Q: What does r²SCAN give for La6ZnAl5 (Cmmm)?
A: The imaginary part of the interband dielectric function at 0.5 eV is 12, the imaginary part of the interband dielectric function at 0.75 eV is 15, the imaginary part of the interband dielectric function at 1 eV is 31, the imaginary part of the interband dielectric function at 1.25 eV is 48, the imaginary part of the interband dielectric function at 1.5 eV is 41 and the imaginary part of the interband dielectric function at 2 eV is 22.

Q: What does r²SCAN give for rhombohedral SnGa$_{8}$Ag$_{6}$ (R-3, #148)?
A: The imaginary part of the interband dielectric function at 0.5 eV is 169, the imaginary part of the interband dielectric function at 0.75 eV is 106, the imaginary part of the interband dielectric function at 1 eV is 86, the imaginary part of the interband dielectric function at 1.25 eV is 62, the imaginary part of the interband dielectric function at 1.5 eV is 40 and the imaginary part of the interband dielectric function at 2 eV is 22.

Q: What does r²SCAN give for orthorhombic AuSb$_{2}$Se (Pmmm, #47)?
A: The imaginary part of the interband dielectric function at 0.5 eV is 107, the imaginary part of the interband dielectric function at 0.75 eV is 51, the imaginary part of the interband dielectric function at 1 eV is 38, the imaginary part of the interband dielectric function at 1.25 eV is 37, the imaginary part of the interband dielectric function at 1.5 eV is 31 and the imaginary part of the interband dielectric function at 2 eV is 28.

Task: estimate the r²SCAN result for orthorhombic PtLa$_{2}$Si (Amm2, #38).
Answer: imaginary part of the interband dielectric function at 3 eV 9.4 and imaginary part of the interband dielectric function at 5 eV 8.6

Task: estimate the r²SCAN result for cubic IrWNbTi (F-43m, #216).
Answer: imaginary part of the interband dielectric function at 3 eV 28 and imaginary part of the interband dielectric function at 5 eV 17

Task: estimate the r²SCAN result for rhombohedral Zr$_{5}$C$_{4}$N (R-3m, #166).
Answer: imaginary part of the interband dielectric function at 0.5 eV 31, imaginary part of the interband dielectric function at 0.75 eV 11, imaginary part of the interband dielectric function at 1 eV 8.4, imaginary part of the interband dielectric function at 1.25 eV 9.9, imaginary part of the interband dielectric function at 1.5 eV 8.3 and imaginary part of the interband dielectric function at 2 eV 14

Q: What does r²SCAN give for orthorhombic Ag$_{2}$CuPd (Pmma, #51)?
A: The imaginary part of the interband dielectric function at 0.5 eV is 21, the imaginary part of the interband dielectric function at 0.75 eV is 11, the imaginary part of the interband dielectric function at 1 eV is 20, the imaginary part of the interband dielectric function at 1.25 eV is 22, the imaginary part of the interband dielectric function at 1.5 eV is 15 and the imaginary part of the interband dielectric function at 2 eV is 13.

Q: What does r²SCAN give for monoclinic BiGaAu$_{4}$ (C2/m, #12)?
A: The imaginary part of the interband dielectric function at 0.5 eV is 84, the imaginary part of the interband dielectric function at 0.75 eV is 71, the imaginary part of the interband dielectric function at 1 eV is 60, the imaginary part of the interband dielectric function at 1.25 eV is 46, the imaginary part of the interband dielectric function at 1.5 eV is 40 and the imaginary part of the interband dielectric function at 2 eV is 23.

Task: estimate the r²SCAN result for rhombohedral Ga$_{6}$CuRuBa$_{2}$ (R-3m, #166).
Answer: imaginary part of the interband dielectric function at 3 eV 14 and imaginary part of the interband dielectric function at 5 eV 5.9

Task: estimate the r²SCAN result for trigonal Cu$_{2}$ZrAs$_{2}$ (P-3m1, #164).
Answer: imaginary part of the interband dielectric function at 0.5 eV 23, imaginary part of the interband dielectric function at 0.75 eV 26, imaginary part of the interband dielectric function at 1 eV 26, imaginary part of the interband dielectric function at 1.25 eV 22, imaginary part of the interband dielectric function at 1.5 eV 18 and imaginary part of the interband dielectric function at 2 eV 15

Q: What does r²SCAN give for rhombohedral Al$_{3}$IrLa$_{2}$ (R-3m, #166)?
A: The imaginary part of the interband dielectric function at 0.5 eV is 81, the imaginary part of the interband dielectric function at 0.75 eV is 64, the imaginary part of the interband dielectric function at 1 eV is 54, the imaginary part of the interband dielectric function at 1.25 eV is 42, the imaginary part of the interband dielectric function at 1.5 eV is 34 and the imaginary part of the interband dielectric function at 2 eV is 22.

Task: estimate the r²SCAN result for HfZrPd2 (P4/mmm).
Answer: imaginary part of the interband dielectric function at 3 eV 3.7 and imaginary part of the interband dielectric function at 5 eV 12